compound & symmetry & case & method & result \\
\hline
ZnScSe$_{2}$ & R$\bar{3}$m & cell parameters taken from MgScSe$_{2}$ & PET-OMat-S (machine-learned potential) & wavenumber of the lowest-lying optical phonon at the Brillouin zone centre (negative if imaginary) 81.25 cm^-1 \\
CaSrSi & F$\bar{4}$3m & - & PBEsol & incompressibility 35 GPa \\